Calculations on TlInBi2F8 (Cm) with PBE yield an average distance from Tl to its 6 nearest neighbors of 2.841 Å and an average distance from In to its 6 nearest neighbors of 2.809 Å.